Calculated properties

[HSE06] zinc-blende GaAs (space group F-43m), Ta in an interstitial position, charge state +2, 3 unpaired electrons: distance from Ta to Ga (the 4 nearest Ga) = 2.67 Å, stretching force constant between Ta and Ga (the 4 nearest Ga) = 4.9 eV/Å², distance from Ta to As (the 6 nearest As) = 2.84 Å, stretching force constant between Ta and As (the 6 nearest As) = 2.6 eV/Å²